Simulation summary

compound, space group, system, method, remark, result
C4H12I4N2, P-1, 3 GPa, rVV10, doubtful, electron band mass 1.05 mₑ
yttrium germanide YGe2, I4_1/amd, under biaxial strain of -1% in the (001) plane, DFT (r2SCAN), -, density of states N(E) averaged over approximately EF ± 0.2 eV 0.331 states/eV per atom; ΔE vs. the undeformed cell 2.175 meV/atom; average in-plane stress (tensile positive) -1.633 GPa
Zn4Cd2S2TeSe3, Cm, uniaxially strained by -1% along [001], Stillinger-Weber (force field), -, ΔE vs. the undeformed cell 0.733 meV/atom; σ_uniaxial (tensile > 0) -0.974 GPa
Ti-Pt-Au compound TiPt3Au2, Cmmm, -, PET-OMat-S (machine-learned potential), -, formation energy -0.49 eV atom⁻¹
Pt-Li compound PtLi8, I4/mmm, under biaxial strain of -2.4% in the (001) plane, DFT-PBEsol, -, density of states N(E) averaged over approximately EF ± 0.2 eV 0.395 states/eV per atom; ΔE vs. the undeformed cell 1.532 meV/atom; average in-plane stress (tensile positive) -0.460 GPa
C16H24I4CuN2, C2, -, DFT (LDA), -, largest local magnetic moment (spin contribution) 0.315 μB
Na2Au2SeS5, C2, -, BLYP, doubtful, electron band mass 0.69 mₑ
CaLaCd, I4mm, -, DFT-PBEsol, -, volumetric mass density 5.150 g/cm^3; mean nearest-neighbor separation 3.263 Å; cell length a 3.673 Å; c-axis length 13.93 Å; average Cd-site bond length (8 nearest neighbors) 3.274 Å
AgLa2N2O, C2/m, -, DFT-PBEsol, -, average N-site bond length (2 nearest neighbors) 2.010 Å
zinc gold antimonide ZnAuSb, P6_3mc, under biaxial strain of -3% in the (0001) plane, rMS-RPBEl, -, density of states N(E) averaged over approximately EF ± 0.2 eV 0.424 states/eV per atom
CdSbO2Cl, C2/m, -, r2SCAN+D3(BJ)-ATM, doubtful, direction-averaged hole mass mh (harmonic mean) 1.723 mₑ
Fe-Co-In compound Fe5Co6In, Immm, under biaxial strain of +0.8% in the (001) plane, PBEsol+DMFT, -, calculated band gap 0.00 eV